Within TM, Zr-site Pd in 1T-ZrTe₂ (1 out of 9) is found to have a DOS near E_F (about ±0.4 eV) of 0.356 states/eV per atom.
Within DFT (PBEsol), a neutral Sr vacancy in Sr8Rh5 (Pm-3m) (26-atom cell) is found to have a DOS near E_F (about ±0.4 eV) of 0.608 states/eV per atom.
Within DFT-LDA, Zn-site Hg in Zr₂Cu₂Zn (P4/mbm) (1 out of 6) is found to have a DOS near E_F (about ±0.4 eV) of 0.920 states/eV per atom.
Ir-site Co in Cu3Au-type VIr₃ (1 out of 24) was studied in DFT (PBEsol), where its DOS near E_F (about ±0.4 eV) equals 0.664 states/eV per atom.
Ni-site Pb in tetrataenite (NiFe) (1 out of 16) was studied in r2SCAN meta-GGA, where its DOS near E_F (about ±0.4 eV) equals 0.606 states/eV per atom, its degree of spin polarisation around E_F equals -51.59 % and its max. atomic spin moment m_s equals 2.952 μB.
Within OFR2, VNi (Pnma) is found to have a DOS near E_F (about ±0.4 eV) of 1.021 states/eV per atom.
A neutral Hf antisite on the Al site (13-fold site) in HfRh₂Al₅ (I4/mmm) (supercell of 40 atoms) was studied in r2SCAN meta-GGA, where its DOS near E_F (about ±0.4 eV) equals 0.369 states/eV per atom.
Neutral interstitial H in Ta₅TiC₅Si (Cm) (supercell of 36 atoms) was studied in r2SCAN meta-GGA, where its DOS near E_F (about ±0.4 eV) equals 0.312 states/eV per atom.